Calculated properties

Crystal & Symmetry & Case & Method & Result \\
\hline
Cs4AuICl2 & I4/mmm, no. 139 & - & r2SCAN+rVV10 & energy separation ΔE to the next valence band 1.01 eV \\
SrAgSb & P21/m, no. 11 & - & r2SCAN+rVV10 & number of electrons in occupied 4d states per Ag atom 9.9; centre of gravity of the occupied Ag 4d states with respect to the top of the valence band -5.10 eV; number of electrons in occupied 5s states per Sb atom 1.7; centre of gravity of the occupied Sb 5s states with respect to the top of the valence band -9.64 eV; number of electrons in occupied 5p states per Sb atom 4.6; centre of gravity of the occupied Sb 5p states with respect to the top of the valence band -2.54 eV \\
Sr2GaSbO6 & I4/m & - & r2SCAN meta-GGA & absolute value of the nuclear quadrupole coupling constant of gallium 5.99 MHz; highest zero-field quadrupole resonance frequency of the Ga nuclei 3.00 MHz; electric field gradient Vzz at Sb 0.32 ×10²¹ V/m²; asymmetry parameter of the electric field gradient at Sb 0.00; absolute value of the nuclear quadrupole coupling constant of antimony 4.23 MHz; highest zero-field quadrupole resonance frequency of the Sb nuclei 1.27 MHz \\
CaZnIn & Pnma, no. 62 & - & r2SCAN meta-GGA & stiffness matrix element C44 46.0 GPa; stiffness matrix element C55 29.2 GPa; stiffness matrix element C66 27.1 GPa \\
BaFeP2O7 & P21/c & - & r2SCAN+U & conduction-band density-of-states effective mass 25 m₀; Nc at room temperature 3.2e+21 per cm³; energy of the next same-spin conduction band above the lowest conduction band 0.00 eV; density-of-states mass md* for holes 27 m₀; effective density of states for holes at room temperature 3.6e+21 per cm³; spacing between the uppermost valence band and the next one of like spin 0.00 eV \\
SrAlGe3 & I4mm & - & r2SCAN meta-GGA & average volume per atom 22 Å³ per atom \\
LiCu3ZrS4 & P-43m, no. 215 & - & r2SCAN meta-GGA & average volume per atom 19 Å³ per atom \\
MgIr3P2 & C2/m, no. 12 & 193Ir Mössbauer spectrum & r2SCAN meta-GGA & average isomer shift relative to Ir metal -0.44 mm/s \\
Sr5Mg4In4 & I4/m, no. 87 & - & r2SCAN meta-GGA & N(EF) 0.67 per eV per atom \\
Ba2OS & R-3m, no. 166 & - & r2SCAN+rVV10 & absolute value of the nuclear quadrupole coupling constant of oxygen 0.046 MHz; highest zero-field quadrupole resonance frequency of the O nuclei 0.014 MHz; electric field gradient Vzz at S 1.05 ×10²¹ V/m²; asymmetry parameter of the electric field gradient at S 0.00; absolute value of the nuclear quadrupole coupling constant of sulfur 1.76 MHz; highest zero-field quadrupole resonance frequency of the S nuclei 0.880 MHz \\
AgInZrBr6 & P-31c, no. 163 & - & r2SCAN+rVV10 & ⟨V_Bader⟩(Ag) 20.2 Å^3; ⟨V_Bader⟩(In) 30.2 Å^3; ⟨V_Bader⟩(Zr) 12.9 Å^3; ⟨V_Bader⟩(Br) 37.7 Å^3 \\
Ba2MgGa3 & Imm2, no. 44 & - & r2SCAN meta-GGA & ρλ figure of merit along the worst transport axis 87.1 ×10⁻¹⁶ Ω m²; current spin polarization 25 % \\